First-principles data

compound, symmetry, case, functional, remark, surface energy [J m-2]
RbAgHfTe3, "P2_1/m, no. 11", (100) facet, r2SCAN+rVV10, -, 0.42
PtBiSb, "P2_13, no. 198", (110) facet, DFT (PBEsol), perhaps lowered by a distortion, 0.90